Simulation summary

GaAs (gallium arsenide), magnesium incorporated on the gallium sublattice complexed with a vacancy on the arsenic sublattice, charge +1, spin 1/2, about C3v symmetry, nucleus: As with 4 Ga at 2.45 to 2.46 Å, 6.03 Å from the atom with the most spin, mean of 6 alike by DD-PBE0 on HSE06 geometries (remark: this charge is never the stable one; not fully relaxed; the isotropic part lacks core polarization) → isotropic part of the ⁷⁵As hyperfine interaction 15.9 MHz, axial hyperfine interaction parameter b for ⁷⁵As (where A∥ = a + 2b) 1.34 MHz